- monoclinic TiHf2SiGe (space group No. 8): r2SCAN mean atomic volume 18 A^3/atom
- monoclinic Ag3PtPd4 (space group No. 6): PET-OMAD-S (machine-learned potential) K_0 163 GPa